Simulation summary

When an As dangling bond (backed by two Ga and one Al) with added H near the interface of Al2O3 on As-terminated GaAs(001) (1.0 Å into the GaAs from interface 2, the lower As-terminated (001) face of GaAs against Al2O3) is calculated with DFT (r2SCAN) (remark: one site in one model; this method missed its lab check), the equilibrium As-H bond length, charge state 0 is 1.520 Å, the harmonic As-H stretching-mode wavenumber (q = 0) is 2077 cm-1, the anharmonic As-H stretch vibration wavenumber, q = 0 is 1950 cm-1, the harmonic As-D bond-stretching wavenumber, charge state q = 0 is 1479 cm-1 and the anharmonic As-D stretching frequency, charge state 0 is 1415 cm-1.